DFT results

| crystal | space group | functional | occupation n_3p per K atom | K 3p-band center vs. VBM (occupied states) [eV] | occupation n_5d per La atom | occupation n_4f per La atom | La 4f-band center vs. VBM (occupied states) [eV] | occupation n_6d per Np atom |
|---|---|---|---|---|---|---|---|---|
| rhombohedral potassium lanthanum neptunium telluride K₄La₃NpTe₈ | R3̄m, #166 | r2SCAN+rVV10 | 6.0 | -13.98 | 1.8 | 0.2 | -1.32 | 1.9 |